DFT results

tetragonal Ti4Nb4Rh (space group I4/mmm, no. 139), (1 0 0) face, 9.6 Å slab | rev-vdW-DF2 | E_vac − E_F: 3.63 eV